Computed values

r2SCAN+rVV10 predicts that the etch step (*O)Si(CH3)3 + HCl(g) + H2O(g) → (*O)SiCl(CH3)2 + CH4(g) + H2O(g) (HCl replacing CH3, with H2O as the proton's relay) on trimethylsilylated α-cristobalite SiO₂(101) with 2.4 OSiMe3 and 2.4 OH per nm² (surface unit cell of 1.63 nm²) has a lower bound on the transition state's imaginary frequency of 578 cm-1.